Calculated properties

* RuAsTe (P2_1/c, No. 14), (001) face, 14.7 Å film: r2SCAN meta-GGA average nearest-neighbor distance ⟨dNN⟩ 2.474 Å, slab thickness between the outermost nuclei 13.23 Å, smallest interatomic separation 2.336 Å
* intermetallic Ba2PtGa (R3m, No. 160), (11-20) face, 9.0 Å film: r2SCAN meta-GGA average nearest-neighbor distance ⟨dNN⟩ 2.832 Å, slab thickness between the outermost nuclei 6.921 Å, smallest interatomic separation 2.473 Å
* intermetallic PdNiSn2 (P-3m1, No. 164), (10-10) face, 13.9 Å film: r2SCAN meta-GGA average nearest-neighbor distance ⟨dNN⟩ 2.588 Å, slab thickness between the outermost nuclei 12.32 Å, smallest interatomic separation 2.540 Å
* CdZnTe2 (Pmc21), (110) surface, 3.8 Å film: HSE06 hybrid DFT average nearest-neighbor distance ⟨dNN⟩ 2.639 Å, slab thickness between the outermost nuclei 2.083 Å, smallest interatomic separation 2.593 Å
* calcium copper arsenide (CaCuAs) (P-62m, No. 189), (10-10) face, 11.7 Å film: r2SCAN meta-GGA average nearest-neighbor distance ⟨dNN⟩ 2.645 Å, slab thickness between the outermost nuclei 10.91 Å, smallest interatomic separation 2.503 Å
* Ga4NP2As (P3m1, No. 156), (11-20) face, 7.4 Å film: r2SCAN meta-GGA average nearest-neighbor distance ⟨dNN⟩ 2.169 Å, slab thickness between the outermost nuclei 6.637 Å, smallest interatomic separation 1.847 Å
* intermetallic Sc4Ir2Rh (R-3m, No. 166), (10-11) face, 7.6 Å film: r2SCAN meta-GGA average nearest-neighbor distance ⟨dNN⟩ 2.620 Å, slab thickness between the outermost nuclei 6.656 Å, smallest interatomic separation 2.562 Å
* yttrium cobalt aluminum germanide (Y2CoAl4Ge2) (I4/mmm, No. 139), (001) face, 9.7 Å film: r2SCAN meta-GGA average nearest-neighbor distance ⟨dNN⟩ 2.618 Å, slab thickness between the outermost nuclei 6.912 Å, smallest interatomic separation 2.412 Å
* intermetallic Hf2FeIn (P4/mmm, No. 123), (110) face, 8.6 Å film: r2SCAN meta-GGA average nearest-neighbor distance ⟨dNN⟩ 2.696 Å, slab thickness between the outermost nuclei 6.758 Å, smallest interatomic separation 2.492 Å
* SrPdIn (Pnma), (001) surface, 16.9 Å film: r2SCAN meta-GGA average nearest-neighbor distance ⟨dNN⟩ 2.916 Å, slab thickness between the outermost nuclei 16.04 Å, smallest interatomic separation 2.701 Å
* Ni7Ge2Si (I4/mmm, No. 139), (100) face, 5.4 Å film: r2SCAN meta-GGA average nearest-neighbor distance ⟨dNN⟩ 2.309 Å, slab thickness between the outermost nuclei 4.095 Å, smallest interatomic separation 2.255 Å
* Fe5Pd7 (C2/m), (100) surface, 19.8 Å film: r2SCAN meta-GGA average nearest-neighbor distance ⟨dNN⟩ 2.571 Å, slab thickness between the outermost nuclei 18.99 Å, smallest interatomic separation 2.497 Å
* LiUN2 (I41/amd), (001) surface, 13.8 Å film: GGA-PBEsol average nearest-neighbor distance ⟨dNN⟩ 2.180 Å, slab thickness between the outermost nuclei 10.89 Å, smallest interatomic separation 2.162 Å
* NiAl5 (P4/mmm), (110) surface, 3.9 Å film: r2SCAN meta-GGA average nearest-neighbor distance ⟨dNN⟩ 2.591 Å, slab thickness between the outermost nuclei 2.153 Å, smallest interatomic separation 2.411 Å
* intermetallic Zr3PtPd2Zn3 (P-62m, No. 189), (10-10) face, 6.2 Å film: r2SCAN meta-GGA average nearest-neighbor distance ⟨dNN⟩ 2.634 Å, slab thickness between the outermost nuclei 4.491 Å, smallest interatomic separation 2.573 Å
* cesium tantalum oxide (Cs3TaO4) (I-42m, No. 121), (100) face, 9.2 Å film: HSE06 hybrid DFT average nearest-neighbor distance ⟨dNN⟩ 2.200 Å, slab thickness between the outermost nuclei 8.163 Å, smallest interatomic separation 1.842 Å
* intermetallic Ca2Mg5Y (I4/mmm, No. 139), (100) face, 5.3 Å film: r2SCAN meta-GGA average nearest-neighbor distance ⟨dNN⟩ 3.109 Å, slab thickness between the outermost nuclei 2.905 Å, smallest interatomic separation 2.985 Å
* ZnPS3 (P-1, No. 2), two-dimensional crystal, 2 layers: HSE06+D3 average nearest-neighbor distance ⟨dNN⟩ 2.070 Å, thickness d from the bottommost to the topmost atom 10.92 Å, avg. interlayer spacing 6.788 Å
* intermetallic IrAu2Zn5 (I4/mmm, No. 139), (100) face, 6.0 Å film: r2SCAN meta-GGA average nearest-neighbor distance ⟨dNN⟩ 2.592 Å, smallest interatomic separation 2.505 Å
* HfSeTe (F-43m, No. 216), (001) face, 10.9 Å film: r2SCAN meta-GGA average nearest-neighbor distance ⟨dNN⟩ 2.679 Å, slab thickness between the outermost nuclei 8.899 Å, smallest interatomic separation 2.551 Å
* intermetallic CaAg4ZnGa2 (R-3m, No. 166), (10-10) face, 6.4 Å film: GGA-PBEsol average nearest-neighbor distance ⟨dNN⟩ 2.665 Å, slab thickness between the outermost nuclei 6.155 Å, smallest interatomic separation 2.492 Å
* AuRhO2 (P63/mmc), (10-10) surface, 8.0 Å film: HSE06 hybrid DFT average nearest-neighbor distance ⟨dNN⟩ 2.007 Å, slab thickness between the outermost nuclei 6.963 Å, smallest interatomic separation 1.963 Å
* Nb8Rh (I4/mmm), (110) surface, 13.7 Å film: r2SCAN meta-GGA average nearest-neighbor distance ⟨dNN⟩ 2.772 Å, slab thickness between the outermost nuclei 11.35 Å, smallest interatomic separation 2.724 Å
* IrPtNi3Al5 (P4mm), (110) surface, 6.2 Å film: r2SCAN meta-GGA average nearest-neighbor distance ⟨dNN⟩ 2.475 Å, slab thickness between the outermost nuclei 4.603 Å, smallest interatomic separation 2.371 Å